First-principles data

gaseous MoClBr3⁻, quartet, anion of: tribromochloromolybdenum by ωB97X-D3(BJ) => lowest Hirshfeld spin population on one Br atom 0.12, highest Hirshfeld spin population on one Br atom 0.14